## the reaction Si2H6* + Cl* → SiH3SiH2* + HCl* on Rh(111) precovered with 4.0 Cl per nm², 1.01 nm² cell
r²SCAN+rVV10//rev-vdW-DF2 results
remark: not checked against measurements; it may split as it lands; an adsorbed state may be short-lived; a bond is so stretched that an adsorbate may be little more than its pieces; the slab's lower magnetic state isn't used
reaction energy at infinite separation of the adsorbed species: -2.64 eV

## WO2Br2* dissociation to WO2Br* + Br* at the (110) surface of tungsten
rev-vdW-DF2 results
remark: this method puts whole depositions too far uphill; a bond is so stretched that an adsorbate may be little more than its pieces
reaction energy at infinite separation of the adsorbed species: -0.23 eV

## the reaction BCl* + H* → HCl* + B* on Mo(110)
r²SCAN+rVV10//rev-vdW-DF2 results
remark: not checked against measurements
reaction energy at infinite separation of the adsorbed species: 1.81 eV

## amorphous SiO2 with 4.1×10¹⁴ OH/cm², reaction Hthd → thd* + H* (by O-H scission, opening one of the surface's Si-O bonds; Hthd = 2,2,6,6-tetramethyl-3,5-heptanedione (enol)), supercell area of 1.45 nm²
optB88-vdW//r²SCAN+rVV10 results
remark: not checked against measurements; one patch of a glass that a learned potential made; the slab has a lower form
reaction energy to the adsorbed products relative to the separated reactants (annealed surface): -0.78 eV

## pristine Ru(0001), reaction [C4H9S]* + HfI4 → I* + [C4H9S]HfI3 at a full inhibitor layer of butanethiol (bound by BuSH → C4H9S* + ½ H2; 5.7 per nm²), supercell area of 1.57 nm²
r²SCAN+rVV10 results
remark: not checked against measurements; the separated products may be too high
reaction energy from the separated reactants to the separated products: 0.21 eV

## reaction SiCl* → Cl* + Si* on Si-terminated ZrSi2(021) (axes c < a < b)
optB88-vdW//rev-vdW-DF2 results
remark: not checked against measurements
reaction energy at infinite separation of the adsorbed species: -0.43 eV

## unpassivated, adsorbate-free Si(001) surface, 2×1, reaction PH3(g) → PH2* + H* (dissociative adsorption) at facing atoms of two dimer rows (bare Si and bare Si), surface supercell of 2.36 nm²
HSE06-D3(BJ)//r²SCAN+rVV10 results
remark: not checked against measurements; a state with two lone dangling bonds may have a lower, spin-polarized form
reaction energy ΔE, separated reactants → product: -2.16 eV

## dimerized (100) face of Si0.5Ge0.5 (2×1 reconstruction, every dimer atom singly H-terminated), reaction Ge-H* + SiHCl3 → Ge-Cl* + SiH2Cl2, supercell area of 1.22 nm²
optB88-vdW//r²SCAN+rVV10 results
remark: not checked against measurements; one random arrangement of the alloy
reaction energy from the separated reactants to the adsorbed products: -0.28 eV
reaction energy from the separated reactants to the separated products: 0.04 eV
product desorption energy: 0.32 eV

## C6* chain scission to CCCC* and C2* over Si-terminated NbSi2(10-12), chain-C6: a chain of bare carbon atoms
r²SCAN+rVV10//rev-vdW-DF2 results
remark: not checked against measurements
reaction energy at infinite separation of the adsorbed species: -0.23 eV

## surface dissociation step CH3CH2C* + * → CH3CHC* + H* on Ni/Si-terminated NiSi(111)
rev-vdW-DF2 results
remark: not checked against measurements
reaction energy at infinite separation of the adsorbed species: -0.29 eV

## CH3CCH* decomposition to CH3CC* + H* over Mo/N-terminated β-Mo2N(001)
rev-vdW-DF2 results
remark: not checked against measurements
reaction energy at infinite separation of the adsorbed species: -0.09 eV

## surface reaction CHCHCCHCH(ads) + O(ads) → CHCHCCHC(ads) + OH(ads) on Ni(111)
rev-vdW-DF2 results
remark: not checked against measurements
reaction energy at infinite separation of the adsorbed species: 0.32 eV

## amorphous Si3N4 surface with NH2 and NH densities of 4.3 and 4.3 nm⁻², respectively, bearing Mo(cht)(CO)2* formed from Mo(cht)(CO)3 by CO elimination, reaction Mo(cht)(CO)2* + H2 → MoH(CO)2(cht·H)*, supercell area of 1.16 nm²
HSE06-D3(BJ)//r²SCAN+rVV10 results
remark: not checked against measurements; its edge-sharing tetrahedra may be unusually reactive; one patch of a glass that a learned potential made; the slab has a lower form
reaction energy from the separated reactants to the adsorbed products: 0.19 eV

## amorphous Al2O3 with 7.2×10¹⁴ OH/cm², reaction Mo(CO)6 → Mo(CO)5* + CO at a full inhibitor layer of butylamine (bound by BuNH2 + OH* → C4H10N* + H2O; 3.6 per nm²), supercell area of 1.11 nm²
ωB97M-V//r²SCAN+rVV10 results
remark: not checked against measurements; one patch of a glass that a learned potential made; the slab has a lower form
reaction energy from the separated reactants to the adsorbed products: 0.55 eV

## amorphous HfO2 with 6.7×10¹⁴ OH/cm², reaction [C2H5O]* + HfCp(NMe2)3 → NMe2* + [C2H5O]Hf(C5H5)(NMe2)2 (HfCp(NMe2)3 = (cyclopentadienyl)tris(dimethylamido)hafnium) at a full inhibitor layer of ethanol (bound by EtOH + OH* → C2H5O* + H2O; 5.9 per nm²), supercell area of 1.19 nm²
rev-vdW-DF2//r²SCAN+rVV10 results
remark: not checked against measurements; in the adsorbed product the ligand only bridges to the surface; one patch of a glass that a learned potential made
reaction energy from the separated reactants to the adsorbed products: 2.09 eV

## CHOH(ads) → COH(ads) + H(ads) on Si-terminated NiSi2(111)
RPBE//rev-vdW-DF2 results
remark: not checked against measurements
reaction energy at infinite separation of the adsorbed species: 0.61 eV

## reaction Ir(Cp)* + O* → Ir* + cyclo[CH(O)CHCHCHCH]* on Ir(111)
rev-vdW-DF2 results
remark: this method puts whole depositions too far uphill
reaction energy at infinite separation of the adsorbed species: 1.01 eV

## the reaction Ru(Me-amd)2(CO)2* → Ru(CH3NC(CH3)NCH2)(Me-amd)(CO)2* + H* on Ru/Si-terminated CsCl-type RuSi(110), Me-amd: N,N'-dimethylacetamidinate
rev-vdW-DF2 results
remark: this method puts whole depositions too far uphill
reaction energy at infinite separation of the adsorbed species: -1.76 eV

## formation of HI* and Si* from SiI* and H* on the Ni-terminated (100) facet of delta-Ni2Si (axis convention b < a < c)
optB88-vdW//rev-vdW-DF2 results
remark: not checked against measurements; a bond is so stretched that an adsorbate may be little more than its pieces; the surface itself rearranges
reaction energy at infinite separation of the adsorbed species: 0.89 eV